Within DFT-PBEsol, LaEuPd6Au4 (Immm) is found to have a magnetic moment per atom of 0.56 μ_B/atom.
Rh3SmC (Pm-3m) was studied in hybrid DFT (HSE06), where its magnetic moment per atom equals 1.02 μ_B/atom.
Within r2SCAN+rVV10, MnZnF6 (R-3) is found to have a magnetic moment per atom of 0.38 μ_B/atom. Experiment gives it a saturation moment per atom of 0.359 μB (LiSbF6 type, 4.2 K, magnetization vs 1/H).
Within optB88-vdW+SOC, AlMn2Si (Immm) is found to have a magnetic moment per atom of 0.96 μ_B/atom.
GeV2C2Sn (P3m1) was studied in r2SCAN+SOC, where its magnetic moment per atom equals 0.61 μ_B/atom.
CoSr2O3 (Immm) was studied in DFT (r2SCAN), where its magnetic moment per atom equals 0.25 μ_B/atom.
Within TM, PdCuSr2Cl8 (Fmmm) (remark: not the ground state) is found to have a magnetic moment per atom of 0.08 μ_B/atom.
Within DFT (LDA), ZrCoNiSi2 (I-4m2) (-1% uniaxial strain along [001]) is found to have a magnetic moment per atom of 0.14 μ_B/atom.
MnCdTe2 (Pmm2) (in the unit cell of CdZnTe2) was studied in r2SCAN+rVV10, where its magnetic moment per atom equals 1.25 μ_B/atom.
Within DFT (r2SCAN), Fr2CuF5 (P4/mmm) is found to have a magnetic moment per atom of 0.23 μ_B/atom.
Within DFT-PBEsol, VRuCuZn (F-43m) is found to have a magnetic moment per atom of 0.13 μ_B/atom.
1T-manganese diselenide (P-3m1) (biaxially strained by +2.25% in the (0001) plane, cell otherwise fixed) was studied in rVV10, where its magnetic moment per atom equals 1.00 μ_B/atom. Experiment gives MnSe2 (P-3m1) a saturation moment per atom of 1.3 μB (monolayer, film, approximate, MBE-grown on GaSe-seeded GaAs).
TiMoCo6 (P4/mmm) (on the lattice of TiMoRu6) was studied in BLYP (remark: doubtful), where its magnetic moment per atom equals 0.45 μ_B/atom.
MnRh2 (C2/m) was studied in hybrid DFT (HSE06) (remark: not the ground state), where its magnetic moment per atom equals 1.36 μ_B/atom.
B2 MnPd (Pm-3m) (-2.4% biaxial strain in the (001) plane) was studied in DFT-PBEsol (remark: not the ground state), where its magnetic moment per atom equals 2.22 μ_B/atom.
Ag2V (Cmcm) was studied in BLYP (remark: not the ground state), where its magnetic moment per atom equals 0.63 μ_B/atom.
FeCa2O3 (Immm) (in the unit cell of Sr2FeO3) was studied in optB86b-vdW, where its magnetic moment per atom equals 0.43 μ_B/atom.
Within PBEsol+SOC, Fe3TiZr2 (R-3m) (remark: doubtful: the result may owe much to the strain of another method's geometry) is found to have a magnetic moment per atom of 0.52 μ_B/atom.
Within mTASK, MnLaSbO6 (P312) ((10-10) in-plane biaxial strain of -2%) is found to have a magnetic moment per atom of 0.33 μ_B/atom.
Within DFT (r2SCAN), OsGaCl6 (R-3m) (remark: not the ground state) is found to have a magnetic moment per atom of 0.00 μ_B/atom.
Within hybrid DFT (HSE06), GaCo (P213) is found to have a magnetic moment per atom of 0.74 μ_B/atom.
Within HISS, FeGe2 (iron digermanide) (Fmmm) is found to have a magnetic moment per atom of 0.00 μ_B/atom.
Fe2Cu3 (I4/mmm) was studied in hybrid DFT (HSE06), where its magnetic moment per atom equals 1.27 μ_B/atom.
Within PBEsol+SOC, MnBaGe (P4/nmm) is found to have a magnetic moment per atom of 1.18 μ_B/atom.